First-principles data

tetragonal Cu5SnSi [P4/mmm] was studied in TPSS (remark: doubtful: it includes the strain energy of another functional's geometry), where its formation energy equals 0.02 eV/atom.

orthorhombic WMoS4 [Amm2] was studied in r²SCAN+rVV10, where its formation energy equals -1.01 eV/atom.

monoclinic Pd2PtAl2 [C2] was studied in mBEEF (remark: doubtful: it includes the strain energy of another functional's geometry), where its formation energy equals -0.82 eV/atom.

tetragonal Au4Si [I4/m] was studied in hybrid DFT (HSE06), where its formation energy equals 0.13 eV/atom.